DFT results

formula & case & functional & remark & ¹¹⁵In C_Q [MHz] & EFG tensor asymmetry \\
\hline
a-InGaZnO$_4$ (low density, 5.24 g/cc) & In atom (bonded to 5 O; to 6 O without the defect; 2.85 Å from the defect) at interstitial H (charge -1; as a hydroxyl; nearest metals Ga at 2.5 Å, In at 2.6 Å, In at 2.9 Å, Ga at 2.9 Å and In at 3.0 Å) & r²SCAN & such values missed their lab check, which had only other elements; a learned potential made the glass; metals trap two of the electrons, and in HSE06 such forms are almost never as stable as charge +1; includes a lasting rearrangement of the glass & 150 & 0.28 \\